Calculated properties

Formula; Space group; Case; Method; Result
RhAs2; P21/c; at 600 K; r2SCAN; "intragranular κ_lat along the a axis (grain size 100 nm) 8.0 W/m·K; grain-interior phonon thermal conductivity parallel to b at 100 nm grain size 9.4 W/m·K; intragranular κ_lat along the c axis (grain size 100 nm) 8.7 W/m·K"
ordered ZnSe0.5S0.5; R3m; -; r2SCAN; "average vibrational frequency of the zinc atoms 148 1/cm; average vibrational frequency of the selenium atoms 168 1/cm; average vibrational frequency of the sulfur atoms 264 1/cm"